At the r²SCAN level, an O atom (bonded to 1 In and 2 Ga; 2.57 Å from the defect) at an O vacancy holding one H (charge -1; as H on metal; the missing O was bonded to 1 In, 1 Ga and 2 Zn; nearest metals Ga at 1.7 Å, Zn at 2.0 Å, Zn at 2.4 Å, In at 3.1 Å and Ga at 3.2 Å) in glassy InGaZnO4 (remark: not checked against measurements; a learned potential made the glass; it may ionize in a larger cell; metals trap two of the electrons, and in HSE06 such forms are almost never as stable as charge +1; without the cell's charged background, about 0.2 eV higher per unit of positive charge; with the core hole its sign may differ) shows an initial-state O 1s binding-energy shift (relative to its element's mean in the defect-free film) of -0.26 eV and an initial-state O 1s binding-energy shift (relative to the same atom without the defect) of 0.02 eV.
At the r²SCAN level, an O atom (bonded to 2 In and 1 Zn; 2.83 Å from the defect) at interstitial H (charge -1; as H on metal; nearest metals In at 2.0 Å, In at 2.0 Å, Zn at 2.8 Å, In at 2.9 Å and In at 3.8 Å) in amorphous In-Zn oxide (In:Zn = 1:1) (remark: not checked against measurements; a learned potential made the glass; usually not the lowest form at this charge; without the cell's charged background, about 0.2 eV higher per unit of positive charge; with the core hole its sign may differ) shows an initial-state O 1s binding-energy shift (relative to its element's mean in the defect-free film) of -0.22 eV and an initial-state O 1s binding-energy shift (relative to the same atom without the defect) of -0.30 eV.
At the r²SCAN level, an O atom (bonded to 3 In and 1 Zn; 1.73 Å from the defect) at interstitial H (charge -1; as a hydroxyl; nearest metals In at 2.5 Å, In at 2.6 Å, In at 2.7 Å, Zn at 2.8 Å and In at 2.8 Å) in amorphous InGaZnO_x (In/Ga/Zn molar ratio 3/1/1) (remark: not checked against measurements; a learned potential made the glass; metals trap two of the electrons, and in HSE06 such forms are almost never as stable as charge +1; includes a lasting rearrangement of the glass; without the cell's charged background, about 0.2 eV higher per unit of positive charge; with the core hole its sign may differ) shows an initial-state O 1s binding-energy shift (relative to its element's mean in the defect-free film) of 0.11 eV and an initial-state O 1s binding-energy shift (relative to the same atom without the defect) of -0.01 eV.
According to r²SCAN, an O atom (bonded to 3 In and 1 Zn; 3.26 Å from the defect) at interstitial H (charge -1; as a hydroxyl; nearest metals In at 2.6 Å, Ga at 2.7 Å, In at 2.7 Å, In at 3.1 Å and Zn at 3.2 Å) in amorphous InGaZnO_x (In/Ga/Zn molar ratio 10/1/1) (remark: not checked against measurements; a learned potential made the glass; metals trap two of the electrons, and in HSE06 such forms are almost never as stable as charge +1; includes a lasting rearrangement of the glass; without the cell's charged background, about 0.2 eV higher per unit of positive charge; with the core hole its sign may differ) has an initial-state O 1s binding-energy shift (relative to its element's mean in the defect-free film) of 0.08 eV and an initial-state O 1s binding-energy shift (relative to the same atom without the defect) of 0.04 eV.
According to r²SCAN, an O atom (bonded to 1 In and 3 Ga; to 1 In and 2 Ga without the defect; 2.47 Å from the defect) at interstitial H (charge -1; as H on metal; nearest metals Zn at 1.7 Å, Ga at 1.9 Å, Zn at 2.6 Å, Ga at 2.9 Å and In at 3.0 Å) in amorphous InGaZnO_x (In/Ga/Zn molar ratio 1/2/1) (remark: not checked against measurements; a learned potential made the glass; usually not the lowest form at this charge; includes a lasting rearrangement of the glass; without the cell's charged background, about 0.2 eV higher per unit of positive charge; with the core hole its sign may differ) has an initial-state O 1s binding-energy shift (relative to its element's mean in the defect-free film) of -0.44 eV and an initial-state O 1s binding-energy shift (relative to the same atom without the defect) of -0.02 eV.
At the r²SCAN level, an O atom (neighbours Ga at 1.84 Å (which has 3 O), In at 2.13 Å (6 O), In at 2.15 Å (6 O); 3.07 Å from the defect) at an O vacancy (charge 0; the missing O was bonded to 1 In, 1 Ga and 1 Zn; nearest metals Zn at 1.5 Å, Ga at 1.7 Å, In at 2.1 Å, Ga at 2.9 Å and Zn at 3.5 Å) in amorphous InGaZnO_x (In/Ga/Zn molar ratio 2/1/1) (remark: not checked against measurements; a learned potential made the glass; with the core hole its sign may differ) shows an initial-state O 1s binding-energy shift (relative to its element's mean in the defect-free film) of -0.26 eV and an initial-state O 1s binding-energy shift (relative to the same atom without the defect) of -0.47 eV.
According to r²SCAN, an O atom (bonded to 4 Zn; 3.22 Å from the defect) at an O vacancy holding one H (charge +1; as H on metal; the missing O was bonded to 1 Ga and 2 Zn; nearest metals Ga at 1.9 Å, Zn at 2.0 Å, Zn at 2.6 Å, Zn at 2.8 Å and Zn at 2.9 Å) in amorphous gallium-zinc oxide (1:5 Ga:Zn) (remark: not checked against measurements; a learned potential made the glass; includes a lasting rearrangement of the glass; without the cell's charged background, about 0.2 eV higher per unit of positive charge; with the core hole its sign may differ) has an initial-state O 1s binding-energy shift (relative to its element's mean in the defect-free film) of -0.17 eV and an initial-state O 1s binding-energy shift (relative to the same atom without the defect) of 0.21 eV.
At the r²SCAN level, an O atom (bonded to 3 Ga; 3.90 Å from the defect) at an O vacancy (charge +2; the missing O was bonded to 4 Ga; nearest metals Ga at 1.9 Å, Ga at 2.1 Å, Ga at 2.2 Å, Ga at 2.4 Å and Ga at 3.6 Å) in amorphous gallium-zinc oxide (5:1 Ga:Zn) (remark: not checked against measurements; a learned potential made the glass; without the cell's charged background, about 0.2 eV higher per unit of positive charge; with the core hole its sign may differ) shows an initial-state O 1s binding-energy shift (relative to its element's mean in the defect-free film) of 0.83 eV and an initial-state O 1s binding-energy shift (relative to the same atom without the defect) of 0.48 eV.
At the r²SCAN level, an O atom (bonded to 1 In and 2 Zn; 3.56 Å from the defect) at interstitial H (charge -1; as a hydroxyl; nearest metals Zn at 2.4 Å, Zn at 2.7 Å, In at 2.7 Å, In at 2.7 Å and In at 2.8 Å) in amorphous InGaZnO_x (In/Ga/Zn molar ratio 1/3/6) (remark: not checked against measurements; a learned potential made the glass; metals trap two of the electrons, and in HSE06 such forms are almost never as stable as charge +1; includes a lasting rearrangement of the glass; without the cell's charged background, about 0.2 eV higher per unit of positive charge; with the core hole its sign may differ) shows an initial-state O 1s binding-energy shift (relative to its element's mean in the defect-free film) of -0.48 eV and an initial-state O 1s binding-energy shift (relative to the same atom without the defect) of -0.04 eV.
According to r²SCAN, an O atom (neighbours Ga at 1.92 Å (which has 3 O), In at 2.13 Å (6 O), In at 2.16 Å (5 O); 3.0 Å from the defect) at an O vacancy (charge 0; the missing O was bonded to 3 In and 1 Ga; nearest metals Ga at 1.4 Å, In at 1.8 Å, In at 2.3 Å, In at 2.9 Å and Ga at 3.7 Å) in amorphous InGaZnO_x (In/Ga/Zn molar ratio 3/2/1) (remark: not checked against measurements; a learned potential made the glass; the structure isn't a minimum in HSE06; with the core hole its sign may differ) has an initial-state O 1s binding-energy shift (relative to its element's mean in the defect-free film) of 0.05 eV and an initial-state O 1s binding-energy shift (relative to the same atom without the defect) of -0.37 eV.
At the r²SCAN level, an O atom (bonded to 1 In, 1 Ga and 1 Zn; 2.57 Å from the defect) at interstitial H (charge -1; as H on metal; nearest metals Ga at 1.7 Å, Zn at 2.0 Å, Zn at 2.4 Å, Zn at 2.8 Å and Zn at 3.2 Å) in amorphous InGaZnO_x (In/Ga/Zn molar ratio 2/1/3) (remark: not checked against measurements; a learned potential made the glass; usually not the lowest form at this charge; without the cell's charged background, about 0.2 eV higher per unit of positive charge; with the core hole its sign may differ) shows an initial-state O 1s binding-energy shift (relative to its element's mean in the defect-free film) of -0.61 eV and an initial-state O 1s binding-energy shift (relative to the same atom without the defect) of -0.36 eV.
According to r²SCAN, an O atom (bonded to 2 In, 1 Ga and 1 Zn; 2.88 Å from the defect) at interstitial H (charge -1; as a hydroxyl; nearest metals Zn at 2.3 Å, Zn at 2.3 Å, Ga at 2.5 Å, Ga at 2.8 Å and In at 3.0 Å) in amorphous InGaZnO_x (In/Ga/Zn molar ratio 1/1/2) (remark: not checked against measurements; a learned potential made the glass; metals trap two of the electrons, and in HSE06 such forms are almost never as stable as charge +1; without the cell's charged background, about 0.2 eV higher per unit of positive charge; with the core hole its sign may differ) has an initial-state O 1s binding-energy shift (relative to its element's mean in the defect-free film) of 0.00 eV and an initial-state O 1s binding-energy shift (relative to the same atom without the defect) of -0.54 eV.